DFT results

At the HISS level, As1 Mn1 Ru2 (space group P4/mmm) (120° magnetic spiral) shows an electronic density of states near the Fermi level (within about 0.4 eV) of 0.383 states/eV per atom and a maximum local spin moment of 4.111 μB.